Computed values

hexagonal La2O3 (P-3m1), Al on La's site next to Hf on La's site, charge -1, C1 symmetry, local vibrational mode: the 3rd highest of 4 found about its light atoms, mostly of atoms other than the defect's Al; RPBE at r²SCAN's lattice (remark: its lab check passed, but had no case like this); harmonic wavenumber 642 cm^-1